[derived from HSE06, and from the study of self-trapping (r2SCAN+rVV10, with the carrier's self-interaction removed), with any spin-orbit correction] La3N2Cl3 (space group Cmcm): computed conduction band minimum relative to the small hole polaron level, with any spin-orbit correction to Eg = 2.30 eV
[derived from HSE06, and from the study of self-trapping (r2SCAN, with the carrier's self-interaction removed), with any spin-orbit correction] Si2(CN2)N2 (space group No. 41): computed conduction band minimum relative to the small hole polaron level, with any spin-orbit correction to Eg = 4.97 eV
[derived from HSE06, and from the study of self-trapping (r2SCAN, with the carrier's self-interaction removed), with any spin-orbit correction] α-Li3AlH6: computed conduction band minimum relative to the small hole polaron level, with any spin-orbit correction to Eg = 3.80 eV
[derived from HSE06, and from the study of self-trapping (r2SCAN, with the carrier's self-interaction removed), with any spin-orbit correction] wurtzite-derived BeSiN2: computed conduction band minimum relative to the small hole polaron level, with any spin-orbit correction to Eg = 5.20 eV
[derived from HSE06, and from the study of self-trapping (r2SCAN, with the carrier's self-interaction removed), with any spin-orbit correction] Ba2HgO3 (space group No. 166): computed conduction band minimum relative to the small hole polaron level, with any spin-orbit correction to Eg = 2.11 eV
[derived from HSE06, and from the study of self-trapping (r2SCAN+rVV10, with the carrier's self-interaction removed), with any spin-orbit correction] MgSeO4 (space group No. 63): computed conduction band minimum relative to the small hole polaron level, with any spin-orbit correction to Eg = 3.28 eV
[derived from HSE06, and from the study of self-trapping (r2SCAN, with the carrier's self-interaction removed), with any spin-orbit correction] K2Mg2O3 (space group No. 14): computed conduction band minimum relative to the small hole polaron level, with any spin-orbit correction to Eg = 2.96 eV
[derived from HSE06, and from the study of self-trapping (r2SCAN, with the carrier's self-interaction removed), with any spin-orbit correction] bismutocolumbite (BiNbO4): computed conduction band minimum relative to the small hole polaron level, with any spin-orbit correction to Eg = 2.73 eV
[derived from HSE06, and from the study of self-trapping (r2SCAN+rVV10, with the carrier's self-interaction removed), with any spin-orbit correction] brannerite-type MgV2O6 (space group C2/m): computed conduction band minimum relative to the small hole polaron level, with any spin-orbit correction to Eg = 2.24 eV
[derived from HSE06, and from the study of self-trapping (r2SCAN, with the carrier's self-interaction removed), with any spin-orbit correction] HoTiTaO6 (space group P21/c) (remark: 4f levels left out): computed conduction band minimum relative to the small hole polaron level, with any spin-orbit correction to Eg = 3.15 eV
[derived from HSE06, and from the study of self-trapping (r2SCAN+rVV10, with the carrier's self-interaction removed), with any spin-orbit correction] BaAl2Sb2O7 (space group No. 155): computed conduction band minimum relative to the small hole polaron level, with any spin-orbit correction to Eg = 2.32 eV
[derived from HSE06, and from the study of self-trapping (r2SCAN, with the carrier's self-interaction removed), with any spin-orbit correction] WTe3O12 (space group P-1): computed conduction band minimum relative to the small hole polaron level, with any spin-orbit correction to Eg = 1.91 eV
[derived from HSE06, and from the study of self-trapping (r2SCAN+rVV10, with the carrier's self-interaction removed), with any spin-orbit correction] BaIn2Te2S2 (space group Cccm): computed conduction band minimum relative to the small hole polaron level, with any spin-orbit correction to Eg = 2.05 eV
[derived from HSE06, and from the study of self-trapping (r2SCAN+rVV10, with the carrier's self-interaction removed), with any spin-orbit correction] Li7NbO6 (space group No. 146): computed conduction band minimum relative to the small hole polaron level, with any spin-orbit correction to Eg = 3.06 eV
[derived from HSE06, and from the study of self-trapping (r2SCAN, with the carrier's self-interaction removed), with any spin-orbit correction] K2CuCl3 (space group No. 62): computed conduction band minimum relative to the small hole polaron level, with any spin-orbit correction to Eg = 2.66 eV
[derived from HSE06, and from the study of self-trapping (r2SCAN, with the carrier's self-interaction removed), with any spin-orbit correction] orthorhombic CaTiO3 (space group Pnma): computed conduction band minimum relative to the small hole polaron level, with any spin-orbit correction to Eg = 2.55 eV
[derived from HSE06, and from the study of self-trapping (r2SCAN, with the carrier's self-interaction removed), with any spin-orbit correction] Tl2F3 (space group No. 12): computed conduction band minimum relative to the small hole polaron level, with any spin-orbit correction to Eg = 0.43 eV
[derived from HSE06, and from the study of self-trapping (r2SCAN+rVV10, with the carrier's self-interaction removed), with any spin-orbit correction] L-Mg2NF: computed conduction band minimum relative to the small hole polaron level, with any spin-orbit correction to Eg = 2.38 eV
[derived from HSE06, and from the study of self-trapping (r2SCAN, with the carrier's self-interaction removed), with any spin-orbit correction] scheelite-type BaWO4: computed conduction band minimum relative to the small hole polaron level, with any spin-orbit correction to Eg = 4.08 eV
[derived from HSE06, and from the study of self-trapping (r2SCAN+rVV10, with the carrier's self-interaction removed), with any spin-orbit correction] Ag(C4H6N2S)(NO3) (space group No. 4): computed conduction band minimum relative to the small hole polaron level, with any spin-orbit correction to Eg = 3.09 eV
[derived from HSE06, and from the study of self-trapping (r2SCAN, with the carrier's self-interaction removed), with any spin-orbit correction] Sr2ZnS3 (space group No. 62): computed conduction band minimum relative to the small hole polaron level, with any spin-orbit correction to Eg = 2.80 eV
[derived from HSE06, and from the study of self-trapping (r2SCAN, with the carrier's self-interaction removed), with any spin-orbit correction] CaBi2Ta2O9 (space group Cmc21): computed conduction band minimum relative to the small hole polaron level, with any spin-orbit correction to Eg = 2.71 eV
[derived from HSE06, and from the study of self-trapping (r2SCAN, with the carrier's self-interaction removed), with any spin-orbit correction] ZnScGaO4 (space group No. 160): computed conduction band minimum relative to the small hole polaron level, with any spin-orbit correction to Eg = 3.08 eV
[derived from HSE06, and from the study of self-trapping (r2SCAN, with the carrier's self-interaction removed), with any spin-orbit correction] zircon (ZrSiO4): computed conduction band minimum relative to the small hole polaron level, with any spin-orbit correction to Eg = 5.22 eV